First-principles data

adsorbed K atom (K_ad) on free-standing monolayer 1T-SnS2
functional: HSE
remark: depends on the cell's size; not checked against measurements
binding energy of the free neutral atom to the sheet (positive if bound): 2.46 eV

Se interstitial inside the layer of free-standing monolayer 2H-MoSe2
functional: HSE
remark: the same atoms are lower as another defect; not checked against measurements
binding energy of the free neutral atom to the sheet (positive if bound): -3.18 eV

Cu adatom on free-standing monolayer phosphorene
functional: HSE
remark: not checked against measurements
binding energy of the free neutral atom to the sheet (positive if bound): 1.67 eV

an adatom of Na on free-standing monolayer 2H-WS2
functional: r²SCAN+rVV10
remark: depends on the cell's size; not checked against measurements
binding energy of the free neutral atom to the sheet (positive if bound): 1.18 eV

S adatom on a freestanding 2H-MoS2 monolayer
functional: HSE
remark: not checked against measurements
binding energy of the free neutral atom to the sheet (positive if bound): 1.67 eV

Cr interstitial inside the layer of free-standing monolayer 2H-WSe2
functional: r²SCAN+rVV10
remark: the same atoms are lower as another defect; not checked against measurements
binding energy of the free neutral atom to the sheet (positive if bound): -0.34 eV

Os adatom on a freestanding 2H-MoTe2 monolayer
functional: HSE
remark: the same atoms are lower as another defect; not checked against measurements
binding energy of the free neutral atom to the sheet (positive if bound): 2.05 eV

adsorbed Pt atom (Pt_ad) on free-standing monolayer 1T-HfS2
functional: HSE
remark: not checked against measurements
binding energy of the free neutral atom to the sheet (positive if bound): 3.86 eV